First-principles data

- Sn4HgSeTe4 (R3m): r²SCAN+rVV10 formation enthalpy -0.26 eV atom⁻¹
- alpha-platinic oxide (P-3m1): r²SCAN+D3(BJ) formation enthalpy -0.56 eV atom⁻¹; vs measured: PtO2 (phase not stated): formation enthalpy -134 kJ/mol (298 K)
- PdIn7Au4 (P-43m): rSCAN formation enthalpy -0.25 eV atom⁻¹
- Li3Te2 (P4mm): r2SCAN formation enthalpy -0.85 eV atom⁻¹
- Al3PtY3Si2 (P-62m): HSE06 formation enthalpy -1.00 eV atom⁻¹
- Sr2PdPtGe6 (Amm2): LDA (remark: doubtful: it includes the strain energy of another functional's geometry) formation enthalpy -0.67 eV atom⁻¹
- Al2GaSc3N6 (P-3m1): vdW-DF2 formation enthalpy -1.33 eV atom⁻¹
- AlYLu2O6 (R-3): OFR2 formation enthalpy -3.39 eV atom⁻¹
- HfRu4Si3 (Im-3m): PBEsol formation enthalpy -0.71 eV atom⁻¹
- Rh2TiGe2 (I4/mmm): PBEsol formation enthalpy -0.47 eV atom⁻¹
- ScO2 (C2/m): optB86b-vdW (remark: doubtful: it includes the strain energy of another functional's geometry) formation enthalpy -3.15 eV atom⁻¹
- InHf5 (P4/mmm): r²SCAN+SOC formation enthalpy -0.02 eV atom⁻¹
- GaPdRuZr (F-43m): WC formation enthalpy -0.62 eV atom⁻¹
- LiNaCs2Se2 (P-4m2): WC formation enthalpy -1.31 eV atom⁻¹
- MgBaAs2 (P-6m2): LDA formation enthalpy -0.71 eV atom⁻¹
- CdAu2I4 (P-42m): PBEsol formation enthalpy -0.35 eV atom⁻¹